Calculations on Li5CaYbBi3 (I4mm) with r2SCAN, from the elastic constants yield a longitudinal sound speed of a polycrystal of 3.29 km/s, a shear sound speed of a polycrystal of 2.03 km/s and a Debye temperature from the elastic constants of 231 K.